Simulation summary

amorphous SiO2 with an areal fluorine density of 4.1 atoms/nm², etch step (*O)SiF3 + HF(g) → *OH + SiF4(g) (HF breaking the last Si-O back bond; once the site has reacted with 2 HF), reacting Si initially has nearest neighbors F at 1.56, 1.57 and 1.57 Å and O at 1.60 Å and loses its bond to the one at 1.60 Å, 1.45 nm² cell; HSE06-D3(BJ)//r2SCAN+rVV10 (remark: not checked against measurements; one patch of a glass that a learned potential made; one site of one small amorphous model; the surface is metastable, as it has a lower form); energy of adsorption before reaction (negative = favourable) -0.35 eV; relative energy of the separated products (separated reactants = 0) 0.03 eV; reaction energy from separated reactants to adsorbed products -0.31 eV; energy required to desorb the volatile reaction product 0.34 eV